According to r²SCAN with HSE06's shift, silicon-carbon-nitrogen glass (32 at.% Si, 30 at.% C and 38 at.% N, mass density 3.120 g cm⁻³) (remark: a learned potential made the glass; this method failed a lab check: refractive index) has a refractive index at 633 nm of 2.396.